Calculated properties

Task: estimate the r²SCAN result for tetragonal Rh4HfCa2As3 in No. 115.
Answer: colour CIELAB (L*) 73, colour CIELAB (a*) 1, colour CIELAB (b*) 1 and colour CIELAB (C*) 1

Task: estimate the r²SCAN result for monoclinic ZnIr3Rh4 in No. 12.
Answer: colour CIELAB (L*) 90, colour CIELAB (a*) 0.00, colour CIELAB (b*) 3 and colour CIELAB (C*) 3

Q: What does r²SCAN give for Mg3Pd2PtIn3 in P-62m?
A: The colour CIELAB (L*) is 84, the colour CIELAB (a*) is 3, the colour CIELAB (b*) is 6 and the colour CIELAB (C*) is 7.

Q: What does r²SCAN give for Nb2PtN in Cmcm?
A: The colour CIELAB (L*) is 81, the colour CIELAB (a*) is 1, the colour CIELAB (b*) is 2 and the colour CIELAB (C*) is 3.

Task: estimate the r²SCAN result for monoclinic Sc4As2PS in No. 10.
Answer: colour CIELAB (L*) 67, colour CIELAB (a*) -2, colour CIELAB (b*) -1 and colour CIELAB (C*) 2

Q: What does r²SCAN give for tetragonal Ni2TiSr in No. 123?
A: The colour CIELAB (L*) is 78, the colour CIELAB (a*) is 3, the colour CIELAB (b*) is 12 and the colour CIELAB (C*) is 12.

Task: estimate the r²SCAN result for tetragonal ZnPd5As in No. 123.
Answer: colour CIELAB (L*) 82, colour CIELAB (a*) -1, colour CIELAB (b*) 2 and colour CIELAB (C*) 2

Task: estimate the r²SCAN result for Ba3Ga5 in P63/mmc.
Answer: colour CIELAB (L*) 78, colour CIELAB (a*) -1, colour CIELAB (b*) 0.00 and colour CIELAB (C*) 1